{"compound": "p(2×1)-O/Mo(110) (0.5 ML, threefold hollow)", "system": "C atom (bonded to 3 H and N; one of 2 alike) of intact adsorbed 1,3-dimethylimidazol-2-ylidene, coverage 0.89 per nm²", "method": "r2SCAN ΔSCF on r2SCAN+rVV10 geometries", "remark": "not checked against measurements", "core-level C 1s binding-energy shift (relative to C bonded to 3 H and N in gaseous IMe, after adding the adsorbate-free surface's work function) [eV]": -0.47, "initial-state part of the C 1s shift (relative to C bonded to 3 H and N in gaseous IMe, after adding the adsorbate-free surface's work function) [eV]": 1.67, "final-state (screening) part of the C 1s shift (relative to C bonded to 3 H and N in gaseous IMe, after adding the adsorbate-free surface's work function) [eV]": -2.14}